Simulation summary

Formula	Symmetry	Case	Functional	Remark	Result
cobalt platinum silicide Co3PtSi4	R3, No. 146	-	PBEsol+DMFT	-	long-time d-shell moment in the paramagnet (maximum over sites) 0.101 Bohr magnetons; maximum equal-time d-shell moment 1.320 Bohr magnetons; quasiparticle mass renormalization 1.224
calcium rhodium thallium silicide CaRh2TlSi	I4mm, No. 107	at 5 GPa	PBEsol+DMFT	-	long-time d-shell moment in the paramagnet (maximum over sites) 0.000 Bohr magnetons; maximum equal-time d-shell moment 1.126 Bohr magnetons; quasiparticle mass renormalization 1.048
titanium carbide Ti2C	Pnnm, No. 58	on the lattice of Sc2C	PBEsol+DMFT	-	long-time d-shell moment in the paramagnet (maximum over sites) 0.139 Bohr magnetons; maximum equal-time d-shell moment 1.591 Bohr magnetons; quasiparticle mass renormalization 1.196
lanthanum ruthenium germanide LaRu2Ge2	I4/mmm, No. 139	-	PBEsol+DMFT	-	long-time d-shell moment in the paramagnet (maximum over sites) 0.060 Bohr magnetons; maximum equal-time d-shell moment 1.468 Bohr magnetons; quasiparticle mass renormalization 1.093
intermetallic PtNi	R-3m, No. 166	-0.5% biaxial strain in the (11-20) plane	PBEsol+DMFT	-	long-time d-shell moment in the paramagnet (maximum over sites) 0.507 Bohr magnetons; maximum equal-time d-shell moment 1.054 Bohr magnetons; quasiparticle mass renormalization 2.310
Ni6Ga4MgAl	I4/mmm	-	PBEsol+DMFT	-	long-time d-shell moment in the paramagnet (maximum over sites) 0.057 Bohr magnetons; maximum equal-time d-shell moment 0.959 Bohr magnetons; quasiparticle mass renormalization 1.216
intermetallic MgNiIn	I4mm, No. 107	on the lattice of MgPtIn	PBEsol+DMFT	-	long-time d-shell moment in the paramagnet (maximum over sites) 0.077 Bohr magnetons; maximum equal-time d-shell moment 0.919 Bohr magnetons; quasiparticle mass renormalization 1.247
barium titanium sulfide Ba3Ti2S6	I4/mmm, No. 139	-	PBEsol+DMFT	-	long-time d-shell moment in the paramagnet (maximum over sites) 0.498 Bohr magnetons; maximum equal-time d-shell moment 1.561 Bohr magnetons; quasiparticle mass renormalization 1.464
LaRu2Zn3	P6/mmm	-	PBEsol+DMFT	-	long-time d-shell moment in the paramagnet (maximum over sites) 0.200 Bohr magnetons; maximum equal-time d-shell moment 1.459 Bohr magnetons; quasiparticle mass renormalization 1.205
barium lanthanum copper oxide BaLaCuO4	I4mm, No. 107	-	PBEsol+DMFT	-	long-time d-shell moment in the paramagnet (maximum over sites) 0.175 Bohr magnetons; maximum equal-time d-shell moment 0.936 Bohr magnetons; quasiparticle mass renormalization 1.372
intermetallic RuCo2Al3	P4/mmm, No. 123	-	PBEsol+DMFT	-	long-time d-shell moment in the paramagnet (maximum over sites) 0.120 Bohr magnetons; maximum equal-time d-shell moment 1.360 Bohr magnetons; quasiparticle mass renormalization 1.292
tantalum cobalt sulfide TaCo3S4	P-43m, No. 215	-	PBEsol+DMFT	not the ground state	long-time d-shell moment in the paramagnet (maximum over sites) 1.443 Bohr magnetons; maximum equal-time d-shell moment 1.828 Bohr magnetons
Sc4Pd3PtBi4	P-43m	-	PBEsol+DMFT	-	long-time d-shell moment in the paramagnet (maximum over sites) 0.000 Bohr magnetons; maximum equal-time d-shell moment 0.710 Bohr magnetons
As2La2O2PdZn	P-4m2, No. 115	+0.8% biaxial strain in the (110) plane	PBEsol+DMFT	-	long-time d-shell moment in the paramagnet (maximum over sites) 0.058 Bohr magnetons; maximum equal-time d-shell moment 0.768 Bohr magnetons; quasiparticle mass renormalization 1.024
zirconium vanadium nitride ZrVN2	Pmma, No. 51	on the lattice of ZrTiN2	PBEsol+DMFT	-	long-time d-shell moment in the paramagnet (maximum over sites) 0.859 Bohr magnetons; maximum equal-time d-shell moment 1.902 Bohr magnetons; quasiparticle mass renormalization 2.114
intermetallic MnFe2Al3	Cmmm, No. 65	on the lattice of MnFe2Ga3	PBEsol+DMFT	-	long-time d-shell moment in the paramagnet (maximum over sites) 2.709 Bohr magnetons; maximum equal-time d-shell moment 3.052 Bohr magnetons
niobium aluminum carbide NbAlC	P4/nmm, No. 129	-	PBEsol+DMFT	-	long-time d-shell moment in the paramagnet (maximum over sites) 0.076 Bohr magnetons; maximum equal-time d-shell moment 1.671 Bohr magnetons; quasiparticle mass renormalization 1.044
beryllium silver titanium sulfide BeAg2TiS4	I-42m, No. 121	-	PBEsol+DMFT	-	long-time d-shell moment in the paramagnet (maximum over sites) 0.030 Bohr magnetons; maximum equal-time d-shell moment 1.468 Bohr magnetons
Co5Al	Amm2	-	PBEsol+DMFT	-	long-time d-shell moment in the paramagnet (maximum over sites) 0.676 Bohr magnetons; maximum equal-time d-shell moment 1.566 Bohr magnetons; quasiparticle mass renormalization 2.097
VS2	R3m	-2.4% uniaxial strain along [1-100]	PBEsol+DMFT	-	long-time d-shell moment in the paramagnet (maximum over sites) 0.447 Bohr magnetons; maximum equal-time d-shell moment 1.801 Bohr magnetons; quasiparticle mass renormalization 1.453
Cu2NiO4Si	P2/m, No. 10	-	PBEsol+DMFT	-	long-time d-shell moment in the paramagnet (maximum over sites) 1.868 Bohr magnetons; maximum equal-time d-shell moment 1.905 Bohr magnetons
hafnium niobium platinum sulfide HfNbPtS6	P3m1, No. 156	-	PBEsol+DMFT	-	long-time d-shell moment in the paramagnet (maximum over sites) 0.232 Bohr magnetons; maximum equal-time d-shell moment 1.676 Bohr magnetons; quasiparticle mass renormalization 1.169
Mn3Pb	Pm-3m	-	PBEsol+DMFT	not the ground state	long-time d-shell moment in the paramagnet (maximum over sites) 3.703 Bohr magnetons; maximum equal-time d-shell moment 3.812 Bohr magnetons
YNiB2	Amm2	-	PBEsol+DMFT	-	long-time d-shell moment in the paramagnet (maximum over sites) 0.054 Bohr magnetons; maximum equal-time d-shell moment 1.073 Bohr magnetons; quasiparticle mass renormalization 1.095